First-principles data

* PtCoO2 (space group R-3m), Ag substituting for Pt, 25% Ag: r2SCAN+rVV10 N(E) within ~0.4 eV of EF 0.186 states/eV per atom
* Cr1 Fe4 Rh1 (space group F-43m, No. 216): HSE06 N(E) within ~0.4 eV of EF 0.527 states/eV per atom, spin polarisation near the Fermi level -27.91 %, highest spin moment of any atom 3.600 μ_B
* FePd2S2 (space group Ibam): r2SCAN-L N(E) within ~0.4 eV of EF 0.550 states/eV per atom
* BaPd2PAs (space group I4/mmm), neutral As vacancy, 30-atom cell: PBEsol N(E) within ~0.4 eV of EF 0.407 states/eV per atom
* Fe1 Zn6 (space group Fm-3m, No. 225), Co at the Fe position (Co_Fe), 1 of 4 replaced: r2SCAN N(E) within ~0.4 eV of EF 0.252 states/eV per atom, spin polarisation near the Fermi level 19.02 %, total spin moment ms of the cell 6.231 μ_B, highest spin moment of any atom 2.268 μ_B
* Pd13Tl9 (space group P-3m1), neutral Pd vacancy (site 3 of 4), 44-atom cell: PBEsol N(E) within ~0.4 eV of EF 0.383 states/eV per atom
* β-diniobium carbide, Zr at the Nb position (Zr_Nb), 1 of 18 replaced: MS1 N(E) within ~0.4 eV of EF 0.500 states/eV per atom
* In6Ga2Te6SeS (space group P1): PBEsol N(E) within ~0.4 eV of EF 0.402 states/eV per atom, formation energy referenced to the Cm phases of In3GaTe3Se and In3GaTe3S 0.315 meV/atom
* Cr3Si-type Ti3Pt, Au at the Pt position (Au_Pt), 1 of 8 replaced: r2SCAN+rVV10 N(E) within ~0.4 eV of EF 1.131 states/eV per atom
* PdAl4Si (space group R-3m), Zn substituting for Al (4-fold site), 1 in 16: LDA (remark: doubtful) N(E) within ~0.4 eV of EF 0.339 states/eV per atom
* Cu1 Pd14 Ta1 (space group P4/mmm, No. 123), neutral Cu on the Pd site (Cu_Pd) (site 5 of 5), 32-site supercell: HSE06 N(E) within ~0.4 eV of EF 0.565 states/eV per atom
* Fe1 Os1 Sn1 Zr1 (space group P-43m, No. 215): PBEsol N(E) within ~0.4 eV of EF 0.370 states/eV per atom